{"compound": "MoSeTe", "space_group": "P63mc", "method": "DFT (LDA)", "hole mass (harmonic mean over directions) [m_e]": 1.090}
{"compound": "monoclinic Cs₃La₂LuS₆", "space_group": "C2/m, monoclinic", "method": "PBE+D3(BJ)", "hole mass (harmonic mean over directions) [m_e]": 0.638}
{"compound": "tetragonal Zn₄Se₂TeS", "space_group": "I4̄2m, tetragonal", "method": "DFT-r2SCAN", "hole mass (harmonic mean over directions) [m_e]": 0.334, "shear modulus (Hill average) [GPa]": 30.04, "Young's modulus (Hill average) [GPa]": 77.85, "energy of mixing from Zn2SeTe and Zn2SeS in the P-4m2 structure [meV/atom]": 3.890, "Poisson's ratio (Hill average)": 0.296, "longitudinal speed of sound in a polycrystal [km/s]": 4.474}
{"compound": "triclinic Mg₂Cd₂HgTe₂Se₃", "space_group": "P1, triclinic", "method": "vdW-DF-cx", "hole mass (harmonic mean over directions) [m_e]": 0.260}
{"compound": "orthorhombic AgBiTeCl₂", "space_group": "Cmcm, orthorhombic", "method": "revPBE+D3(BJ)", "hole mass (harmonic mean over directions) [m_e]": 1.165}
{"compound": "I3ClF12", "space_group": "Cm", "method": "DFT (LDA)", "hole mass (harmonic mean over directions) [m_e]": 1.724}
{"compound": "hexagonal B₄P₃N", "space_group": "P6₃mc, hexagonal", "method": "GFN1-xTB (tight binding)", "hole mass (harmonic mean over directions) [m_e]": 0.399, "shear modulus (Hill average) [GPa]": 163.8, "Young's modulus (Hill average) [GPa]": 385.2, "elastic constant C11 [GPa]": 430.6, "elastic constant C12 [GPa]": 97.01, "elastic constant C13 [GPa]": 52.88}
{"compound": "monoclinic Sn₃SiGe₂O₁₂", "space_group": "P2, monoclinic", "method": "DFT-PBE", "remark": "doubtful", "hole mass (harmonic mean over directions) [m_e]": 3.670}
{"compound": "cubic BaSrTi₂O₆", "space_group": "Fm3̄m, cubic", "method": "DFT-r2SCAN", "hole mass (harmonic mean over directions) [m_e]": 1.175, "highest zone-centre vibration of the computed cell [cm⁻¹]": 791.8}
{"compound": "monoclinic La₂CdSnO₆", "space_group": "P2₁/c, monoclinic", "method": "DFT-PBEsol", "remark": "doubtful", "hole mass (harmonic mean over directions) [m_e]": 0.996}
{"compound": "tetragonal ZnCd₃Se₄", "space_group": "I4̄2m, tetragonal", "system": "two-dimensional structure, 1-layer", "method": "DFT (LDA)", "hole mass (harmonic mean over directions) [m_e]": 0.643}
{"compound": "BaSrTiSnO6", "space_group": "Pmm2", "method": "DFT-PBE", "remark": "doubtful", "hole mass (harmonic mean over directions) [m_e]": 1.082}
{"compound": "SnSi3O8", "space_group": "C2", "method": "r²SCAN+D3(BJ)", "remark": "doubtful", "hole mass (harmonic mean over directions) [m_e]": 4.031}
{"compound": "rhombohedral InGaSeTe", "space_group": "R3m, rhombohedral", "system": "two-dimensional structure, 3-layer", "method": "PBE+D3(BJ)", "hole mass (harmonic mean over directions) [m_e]": 1.185}
{"compound": "monoclinic SrHfTaNbO₈", "space_group": "Cm, monoclinic", "method": "DFT-PBEsol", "remark": "doubtful", "hole mass (harmonic mean over directions) [m_e]": 3.506}
{"compound": "hexagonal BN", "space_group": "P6̄m2, hexagonal", "system": "two-dimensional structure, 4-layer", "method": "non-SCC DFTB+LJ (tight binding)", "hole mass (harmonic mean over directions) [m_e]": 0.655}
{"compound": "orthorhombic HfZr₃O₈", "space_group": "Amm2, orthorhombic", "method": "DFT-PBEsol", "remark": "doubtful", "hole mass (harmonic mean over directions) [m_e]": 1.630}
{"compound": "β-GaS", "space_group": "P63/mmc", "system": "sheet, 1 layer", "method": "PBE+D3", "remark": "doubtful", "hole mass (harmonic mean over directions) [m_e]": 3.210}
{"compound": "orthorhombic HfSnS₄", "space_group": "Imma, orthorhombic", "method": "GLLB-SC", "remark": "doubtful", "hole mass (harmonic mean over directions) [m_e]": 0.507}
{"compound": "Sb2STe2", "space_group": "R3m", "method": "PBE+D3(BJ)", "hole mass (harmonic mean over directions) [m_e]": 0.181, "shear modulus (Hill average) [GPa]": 25.27, "Young's modulus (Hill average) [GPa]": 63.02, "elastic constant C11 [GPa]": 85.45, "elastic constant C12 [GPa]": 26.42}
{"compound": "monoclinic AlInGa₆N₈", "space_group": "Cm, monoclinic", "method": "DFT (LDA)", "hole mass (harmonic mean over directions) [m_e]": 0.520}
{"compound": "3R-WS₂", "space_group": "R3m, rhombohedral", "system": "two-dimensional structure, 2-layer", "method": "PBE+rVV10L", "hole mass (harmonic mean over directions) [m_e]": 0.994}
{"compound": "monoclinic Pb₄SSe₂Te", "space_group": "Cm, monoclinic", "method": "WC", "hole mass (harmonic mean over directions) [m_e]": 0.190}
{"compound": "HfPt3Se4Te4", "space_group": "P3m1", "system": "sheet, 1 layer", "method": "rev-vdW-DF2", "hole mass (harmonic mean over directions) [m_e]": 0.415}